Calculated properties

## non-crystalline Y₄₀O₆₀, Mo_Y defect, site-averaged
HSE06 results
remark: this method missed its lab check; a learned potential made the glass
vertical level above valence band (charge +3 to +2): 3.25 eV
vertical level below conduction band (charge +3 to +2): 1.95 eV
vertical level above valence band (charge +2 to +3): 0.87 eV
vertical level below conduction band (charge +2 to +3): 4.33 eV
vertical level above valence band (charge +2 to +1): 3.97 eV
vertical level below conduction band (charge +2 to +1): 1.22 eV

## amorphous TiO2, Ir on Ti's site, mean over sites
HSE06 results
remark: this method missed its lab check; a learned potential made the glass
vertical level above valence band (charge +1 to 0): 2.97 eV
vertical level below conduction band (charge +1 to 0): 1.27 eV
vertical level above valence band (charge 0 to +1): 0.98 eV
vertical level below conduction band (charge 0 to +1): 3.26 eV
vertical level above valence band (charge 0 to -1): 3.17 eV
vertical level below conduction band (charge 0 to -1): 1.07 eV

## non-crystalline La₄₀O₆₀, Caᵢ defect, site-averaged
HSE06 results
remark: this method missed its lab check; a learned potential made the glass; only 2 of 4 sites gave a value
vertical level above valence band (charge +1 to +2): 2.84 eV
vertical level below conduction band (charge +1 to +2): 1.90 eV

## non-crystalline Hf₃₃.₃₃O₆₆.₆₇, Feᵢ defect, site-averaged
HSE06 results
remark: this method missed its lab check; a learned potential made the glass
vertical level above valence band (charge +4 to +3): 1.80 eV
vertical level below conduction band (charge +4 to +3): 3.83 eV
vertical level above valence band (charge +3 to +2): 3.19 eV
vertical level below conduction band (charge +3 to +2): 2.46 eV
vertical level above valence band (charge +2 to +3): 0.72 eV
vertical level below conduction band (charge +2 to +3): 4.93 eV

## non-crystalline Ta₂₈.₅₇O₇₁.₄₃, Feᵢ defect, site-averaged
HSE06 results
remark: this method missed its lab check; a learned potential made the glass; only 3 of 6 sites gave a value
vertical level above valence band (charge +4 to +3): 2.27 eV
vertical level below conduction band (charge +4 to +3): 2.64 eV
vertical level above valence band (charge 0 to +1): 3.62 eV
vertical level below conduction band (charge 0 to +1): 1.30 eV

## non-crystalline Te₃₃.₃₃O₆₆.₆₇, Ti_Te defect, site-averaged
HSE06 results
remark: this method missed its lab check; a learned potential made the glass; only 2 of 6 sites gave a value
vertical level above valence band (charge -2 to -1): 0.76 eV
vertical level below conduction band (charge -2 to -1): 3.17 eV

## non-crystalline Si₃₆.₃₆O₄₅.₄₅N₁₈.₁₈, Br_O defect, site-averaged
HSE06 results
remark: this method missed its lab check in oxides; a learned potential made the glass; HSE06 spreads holes too much in silica; only 3 of 6 sites gave a value
vertical level above valence band (charge 0 to +1): 0.75 eV
vertical level below conduction band (charge 0 to +1): 4.82 eV
vertical level above valence band (charge 0 to -1): 4.79 eV
vertical level below conduction band (charge 0 to -1): 0.78 eV

## non-crystalline Hf₁₆.₆₇Si₁₆.₆₇O₆₆.₆₇, Liᵢ defect, site-averaged
HSE06 results
remark: this method missed its lab check; a learned potential made the glass; only 1 of 6 sites gave a value
vertical level above valence band (charge 0 to +1): 3.16 eV
vertical level below conduction band (charge 0 to +1): 2.69 eV